First-principles data

Crystal	Symmetry	Functional	Calculated smallest direct gap [eV]	Hole mass (harmonic mean over directions) [m_e]	measured
RuP4	No. 20	DFT-HSE06	1.920	0.386	RuP4 (r, CdP4 type, P21/c): band gap = 0.38 eV (powder, 300 to 500 K, thermal gap, twice the resistivity activation energy, resistivity vs temperature)